Simulation summary

crystal	system	theory	remark	a_iso(¹¹B) [MHz]	dipolar hyperfine coupling T of ¹¹B (A∥ = a_iso + 2T) [MHz]	¹¹B nuclear quadrupole coupling eQV_zz/h [MHz]	Voronoi atomic spin population ρ [electrons]
h-BN	aluminum replacing boron, at the measured lattice, charge -1, spin 1/2, about Cs symmetry, nucleus: B with 3 N at 1.49 to 1.50 Å, with the most spin	PBEsol on HSE06 geometries	this charge is never the stable one	42.6	18.9	1.33	0.299
GaN	beryllium–boron complex (Be_i–B_Ga), charge +1, spin 1/2, about Cs symmetry, nucleus: B with 3 N at 1.51 to 1.65 Å and 1 Be at 1.89 Å, part of the defect and with the most spin	DD-PBE0 on HSE06 geometries	this charge is never the stable one	232	32.9	1.07	0.491